Crystal	Space group	Functional	Result
Nb2W	I4/mmm	DFT (r2SCAN)	ε<sub>2</sub> at 0.5 eV excluding the intraband (Drude) term 44; ε<sub>2</sub> at 0.75 eV excluding the intraband (Drude) term 48; ε<sub>2</sub> at 1 eV excluding the intraband (Drude) term 31; ε<sub>2</sub> at 1.25 eV excluding the intraband (Drude) term 24; ε<sub>2</sub> at 1.5 eV excluding the intraband (Drude) term 22; ε<sub>2</sub> at 2 eV excluding the intraband (Drude) term 24
Ca<sub>2</sub>MgN	R-3m	DFT (r2SCAN)	ε<sub>2</sub> at 3 eV excluding the intraband (Drude) term 5.9; ε<sub>2</sub> at 5 eV excluding the intraband (Drude) term 2.1
Sc3AgGa2	P-3m1	DFT (r2SCAN)	ε<sub>2</sub> at 0.5 eV excluding the intraband (Drude) term 38; ε<sub>2</sub> at 0.75 eV excluding the intraband (Drude) term 19; ε<sub>2</sub> at 1 eV excluding the intraband (Drude) term 22; ε<sub>2</sub> at 1.25 eV excluding the intraband (Drude) term 23; ε<sub>2</sub> at 1.5 eV excluding the intraband (Drude) term 23; ε<sub>2</sub> at 2 eV excluding the intraband (Drude) term 18
Y<sub>2</sub>MgRu	Pnma	DFT (r2SCAN)	ε<sub>2</sub> at 0.5 eV excluding the intraband (Drude) term 68; ε<sub>2</sub> at 0.75 eV excluding the intraband (Drude) term 48; ε<sub>2</sub> at 1 eV excluding the intraband (Drude) term 36; ε<sub>2</sub> at 1.25 eV excluding the intraband (Drude) term 28; ε<sub>2</sub> at 1.5 eV excluding the intraband (Drude) term 23; ε<sub>2</sub> at 2 eV excluding the intraband (Drude) term 20
Zr<sub>2</sub>IrSi	P2<sub>1</sub>/m	DFT (r2SCAN)	ε<sub>2</sub> at 0.5 eV excluding the intraband (Drude) term 75; ε<sub>2</sub> at 0.75 eV excluding the intraband (Drude) term 39; ε<sub>2</sub> at 1 eV excluding the intraband (Drude) term 31; ε<sub>2</sub> at 1.25 eV excluding the intraband (Drude) term 27; ε<sub>2</sub> at 1.5 eV excluding the intraband (Drude) term 26; ε<sub>2</sub> at 2 eV excluding the intraband (Drude) term 18
Th<sub>4</sub>Si<sub>3</sub>S	I4/mmm	DFT (r2SCAN)	ε<sub>2</sub> at 3 eV excluding the intraband (Drude) term 14; ε<sub>2</sub> at 5 eV excluding the intraband (Drude) term 6.1
La2Pd3Au	Fmmm	DFT (r2SCAN)	ε<sub>2</sub> at 3 eV excluding the intraband (Drude) term 13; ε<sub>2</sub> at 5 eV excluding the intraband (Drude) term 7.2
NiRuGe4	I4/mcm	DFT (r2SCAN)	ε<sub>2</sub> at 3 eV excluding the intraband (Drude) term 18; ε<sub>2</sub> at 5 eV excluding the intraband (Drude) term 15
LaAu<sub>2</sub>ZnGe	I-4m2	DFT (r2SCAN)	ε<sub>2</sub> at 3 eV excluding the intraband (Drude) term 11; ε<sub>2</sub> at 5 eV excluding the intraband (Drude) term 6.0
NaAuGa<sub>3</sub>	I4mm	DFT (r2SCAN)	ε<sub>2</sub> at 0.5 eV excluding the intraband (Drude) term 36; ε<sub>2</sub> at 0.75 eV excluding the intraband (Drude) term 35; ε<sub>2</sub> at 1 eV excluding the intraband (Drude) term 20; ε<sub>2</sub> at 1.25 eV excluding the intraband (Drude) term 20; ε<sub>2</sub> at 1.5 eV excluding the intraband (Drude) term 25; ε<sub>2</sub> at 2 eV excluding the intraband (Drude) term 18
SnBi	Fmmm	r²SCAN+rVV10	ε<sub>2</sub> at 3 eV excluding the intraband (Drude) term 12; ε<sub>2</sub> at 5 eV excluding the intraband (Drude) term 4.4
PaPd6Cu	P4/mmm	DFT (r2SCAN)	ε<sub>2</sub> at 0.5 eV excluding the intraband (Drude) term 30; ε<sub>2</sub> at 0.75 eV excluding the intraband (Drude) term 37; ε<sub>2</sub> at 1 eV excluding the intraband (Drude) term 27; ε<sub>2</sub> at 1.25 eV excluding the intraband (Drude) term 27; ε<sub>2</sub> at 1.5 eV excluding the intraband (Drude) term 26; ε<sub>2</sub> at 2 eV excluding the intraband (Drude) term 22
Na<sub>4</sub>P<sub>3</sub>	Cmcm	DFT (r2SCAN)	ε<sub>2</sub> at 3 eV excluding the intraband (Drude) term 5.5; ε<sub>2</sub> at 5 eV excluding the intraband (Drude) term 5.0
Zr<sub>2</sub>Pt<sub>2</sub>Ge	P4/mbm	DFT (r2SCAN)	ε<sub>2</sub> at 0.5 eV excluding the intraband (Drude) term 28; ε<sub>2</sub> at 0.75 eV excluding the intraband (Drude) term 51; ε<sub>2</sub> at 1 eV excluding the intraband (Drude) term 37; ε<sub>2</sub> at 1.25 eV excluding the intraband (Drude) term 34; ε<sub>2</sub> at 1.5 eV excluding the intraband (Drude) term 31; ε<sub>2</sub> at 2 eV excluding the intraband (Drude) term 27
Zn<sub>2</sub>GaAl<sub>4</sub>	R-3m	DFT (r2SCAN)	ε<sub>2</sub> at 0.5 eV excluding the intraband (Drude) term 197; ε<sub>2</sub> at 0.75 eV excluding the intraband (Drude) term 92; ε<sub>2</sub> at 1 eV excluding the intraband (Drude) term 50; ε<sub>2</sub> at 1.25 eV excluding the intraband (Drude) term 42; ε<sub>2</sub> at 1.5 eV excluding the intraband (Drude) term 37; ε<sub>2</sub> at 2 eV excluding the intraband (Drude) term 31
YSe<sub>3</sub>	Cmcm	r²SCAN+rVV10	ε<sub>2</sub> at 3 eV excluding the intraband (Drude) term 2.9; ε<sub>2</sub> at 5 eV excluding the intraband (Drude) term 8.7
Sr2AgAu3As4	P-4m2	DFT (r2SCAN)	ε<sub>2</sub> at 3 eV excluding the intraband (Drude) term 11; ε<sub>2</sub> at 5 eV excluding the intraband (Drude) term 7.3
Nb<sub>3</sub>C<sub>2</sub>	P-3m1	DFT (r2SCAN)	ε<sub>2</sub> at 3 eV excluding the intraband (Drude) term 15; ε<sub>2</sub> at 5 eV excluding the intraband (Drude) term 12
ordered Mg<sub>2.5</sub>Zn<sub>0.5</sub>Cu<sub>2</sub>	P4/mmm	DFT (r2SCAN)	ε<sub>2</sub> at 0.5 eV excluding the intraband (Drude) term 36; ε<sub>2</sub> at 0.75 eV excluding the intraband (Drude) term 33; ε<sub>2</sub> at 1 eV excluding the intraband (Drude) term 21; ε<sub>2</sub> at 1.25 eV excluding the intraband (Drude) term 26; ε<sub>2</sub> at 1.5 eV excluding the intraband (Drude) term 38; ε<sub>2</sub> at 2 eV excluding the intraband (Drude) term 16
HI2	C2/m	r²SCAN+rVV10	ε<sub>2</sub> at 3 eV excluding the intraband (Drude) term 4.7; ε<sub>2</sub> at 5 eV excluding the intraband (Drude) term 0.14
AgAu5Al2	Immm	DFT (r2SCAN)	ε<sub>2</sub> at 0.5 eV excluding the intraband (Drude) term 63; ε<sub>2</sub> at 0.75 eV excluding the intraband (Drude) term 50; ε<sub>2</sub> at 1 eV excluding the intraband (Drude) term 34; ε<sub>2</sub> at 1.25 eV excluding the intraband (Drude) term 25; ε<sub>2</sub> at 1.5 eV excluding the intraband (Drude) term 20; ε<sub>2</sub> at 2 eV excluding the intraband (Drude) term 13
Sr6RhPt	P-31c	DFT (r2SCAN)	ε<sub>2</sub> at 0.5 eV excluding the intraband (Drude) term 56; ε<sub>2</sub> at 0.75 eV excluding the intraband (Drude) term 34; ε<sub>2</sub> at 1 eV excluding the intraband (Drude) term 25; ε<sub>2</sub> at 1.25 eV excluding the intraband (Drude) term 20; ε<sub>2</sub> at 1.5 eV excluding the intraband (Drude) term 13; ε<sub>2</sub> at 2 eV excluding the intraband (Drude) term 8.0
SmNi2B2	C2/c	DFT (r2SCAN)	ε<sub>2</sub> at 3 eV excluding the intraband (Drude) term 11; ε<sub>2</sub> at 5 eV excluding the intraband (Drude) term 7.1
LaYPd<sub>2</sub>	Amm2	DFT (r2SCAN)	ε<sub>2</sub> at 3 eV excluding the intraband (Drude) term 10; ε<sub>2</sub> at 5 eV excluding the intraband (Drude) term 8.1